Computed values

We ran DFT (r2SCAN) on SnPb3S3Se (space group Cm, monoclinic) and found that its V/N is 27.0 Å³/atom.

We ran PET-OMAD-S (machine-learned potential) on Mg3YAu4 (space group P4/mmm, tetragonal) and found that its elastic tensor component C44 is 37.85 GPa, its ν_VRH is 0.350, its aggregate compressional wave velocity V_P is 3.442 km s⁻¹, its v_t (polycrystal) is 1.653 km s⁻¹ and its Debye characteristic temperature from elastic data is 208.6 K.

We ran PET-OMAD-S (machine-learned potential) on Ge3C (space group P3m1, trigonal) and found that its ΔH_f is 0.97 eV/atom.

We ran DFT (PBEsol) on W8AlC3 (space group P422, tetragonal) and found that its ΔH_f is 0.35 eV/atom.